Formula & Symmetry & Functional & Result \\
\hline
YPd2CuGa2 & P-3m1 & DFT-PBEsol & C33 126.6 GPa; C44 17.95 GPa; ħω_p (directional average) 5.979 eV; unscreened plasma energy in the basal plane 6.307 eV; Drude ħω_p (c-axis component) 5.261 eV; direction-averaged resistivity scaling figure of merit (ρ_0λ) 10.19 10⁻¹⁶ Ω m² \\
Sc2AsN & P4/mmm & DFT-PBEsol & C33 267.1 GPa; C44 71.74 GPa; Poisson's ratio (Hill) 0.213; longitudinal wave velocity of the polycrystalline aggregate 7.102 km s⁻¹; transverse wave speed c_T in a polycrystalline solid 4.288 km s⁻¹; θ_D from the mean sound velocity 563.5 K \\
HfGaAs & P4/nmm & DFT-PBEsol & C33 167.7 GPa; C44 26.52 GPa; ħω_p (directional average) 5.892 eV; unscreened plasma energy in the basal plane 6.050 eV; Drude ħω_p (c-axis component) 5.562 eV; direction-averaged resistivity scaling figure of merit (ρ_0λ) 9.870 10⁻¹⁶ Ω m² \\
TaIrCo & P6_3/mmc & hybrid DFT (HSE06) & C33 575.3 GPa; C44 128.8 GPa; Poisson's ratio (Hill) 0.292; longitudinal wave velocity of the polycrystalline aggregate 5.410 km s⁻¹; transverse wave speed c_T in a polycrystalline solid 2.931 km s⁻¹; θ_D from the mean sound velocity 407.6 K \\
Ti2Hf3WC3 & P3m1 & DFT-PBEsol & C33 304.1 GPa; C44 42.43 GPa; Poisson's ratio (Hill) 0.290; longitudinal wave velocity of the polycrystalline aggregate 4.912 km s⁻¹; transverse wave speed c_T in a polycrystalline solid 2.673 km s⁻¹; θ_D from the mean sound velocity 365.8 K \\
ScRh3 & P6_3/mmc & DFT-PBEsol & C33 390.1 GPa; C44 76.04 GPa; Poisson's ratio (Hill) 0.303; longitudinal wave velocity of the polycrystalline aggregate 5.758 km s⁻¹; transverse wave speed c_T in a polycrystalline solid 3.059 km s⁻¹; θ_D from the mean sound velocity 416.6 K \\
CaNi2InZn2 & P-3m1 & HSE03 & C33 67.65 GPa; C44 31.15 GPa; Poisson's ratio (Hill) 0.304; longitudinal wave velocity of the polycrystalline aggregate 4.069 km s⁻¹; transverse wave speed c_T in a polycrystalline solid 2.159 km s⁻¹; θ_D from the mean sound velocity 274.9 K \\
YRuSi & P4/nmm & hybrid DFT (HSE06) & C33 137.1 GPa; C44 52.64 GPa; Poisson's ratio (Hill) 0.241; longitudinal wave velocity of the polycrystalline aggregate 5.648 km s⁻¹; transverse wave speed c_T in a polycrystalline solid 3.298 km s⁻¹; θ_D from the mean sound velocity 407.6 K \\
AgHg2Cu3 & P-3m1 & DFT-PBEsol & C33 206.9 GPa; C44 24.42 GPa; Poisson's ratio (Hill) 0.401; longitudinal wave velocity of the polycrystalline aggregate 3.562 km s⁻¹; transverse wave speed c_T in a polycrystalline solid 1.450 km s⁻¹; θ_D from the mean sound velocity 197.7 K \\
AuBGeO4 & I-4 & DFT-PBEsol & C33 158.3 GPa; C44 3.20 GPa; Poisson's ratio (Hill) 0.455 \\
K5AgO2Te & P4/mmm & DFT-PBEsol & C33 52.71 GPa; C44 7.68 GPa; maximum phonon frequency at Γ (simulation cell) 535.1 cm-1; Poisson's ratio (Hill) 0.298; longitudinal wave velocity of the polycrystalline aggregate 3.653 km s⁻¹; transverse wave speed c_T in a polycrystalline solid 1.960 km s⁻¹ \\
La3Zn2Ga & P4/mmm & hybrid DFT (HSE06) & C33 74.13 GPa; C44 32.21 GPa; Poisson's ratio (Hill) 0.274; longitudinal wave velocity of the polycrystalline aggregate 3.616 km s⁻¹; transverse wave speed c_T in a polycrystalline solid 2.018 km s⁻¹; θ_D from the mean sound velocity 222.9 K \\